tetragonal V-Mn-Ru compound V₅MnRu₄ (No. 123) / WC / N(E) within ~0.2 eV of EF 1.365 states/eV per atom
Cd2In2O5 (R3m), (11-20) surface, 7.1 Å film / DFT-HSE06 / EA 4.59 eV
triclinic Si₄As₃NO₂ (No. 1) / DFT (LDA) / atomic volume 17.3 Å3/atom
monoclinic Mo₂Br₇Cl (No. 8) / DFT-HSE06 (remark: doubtful: it includes the strain energy of another functional's geometry) / ΔHf -0.65 eV per atom
hexagonal Ta-Ir-Rh compound TaIrRh (No. 194), (10-10)-oriented surface, 11.4 Å thick film / DFT-PBEsol / electron work function 4.02 eV
rhombohedral zirconium vanadium selenide Zr₂VSe₆ (No. 148), 2D sheet, 1-layer slab / rVV10 / electron work function 5.69 eV
trigonal Pt-Au compound Pt₃Au₂ (No. 164), Ag atom occupying an Au lattice site, 1 of 14 replaced / DFT-HSE06 / N(E) within ~0.4 eV of EF 0.644 states/eV per atom
orthorhombic strontium titanium trioxide (SrTiO₃) (No. 74), N atom occupying an O lattice site (5-fold site), N doping level: 4.17% / DFT-r2SCAN / a-axis lattice constant 5.524 angstrom / b 7.833 angstrom / c-axis lattice parameter 5.555 angstrom / average of the 2 shortest interatomic distances from the doping site 1.988 angstrom / relative change in volume per atom 0.838 %